DFT results

With PBE0-D3(BJ), we obtain for the gas-phase reaction MgCl → Mg + Cl a Mg-Cl bond length to the leaving ligand in the reactant of 2.211 Å, a Σ(Wiberg-Mayer bond orders) to the leaving ligand of 0.33, a relaxed force constant of the breaking bond of 173 N/m, a Bader charge of the leaving ligand in the reactant of -0.87 e and a vertical electronic dissociation energy (unrelaxed fragments) of 325 kJ/mol.